Calculated properties

1. scheelite-type LuVO4 (I41/a), +2% uniaxial strain along [110]: DFT-r2SCAN lattice parameter c 10.95 Å, ρ$_{calc}$ 7.006 g/cm^3, average nearest-neighbor distance 1.826 Å, minimum distance from Lu to its nearest neighbors 2.305 Å, distance from Lu to its farthest first-shell neighbor 2.346 Å, avg. transverse strain ε$_T$ -0.694 %; vs experiment: unstrained LuVO4 (zircon type, I41/amd): density = 6.23 g/cm³
2. Br$_5$CuLi$_4$ (R3m): mTASK CBM effective mass 0.48 m0